VCu (Pm-3m) / WC / density of electronic states g(E) within roughly 0.2 eV on either side of the Fermi level 1.070 states/eV per atom / ⟨v_F⟩ 2.130 10⁵ m/s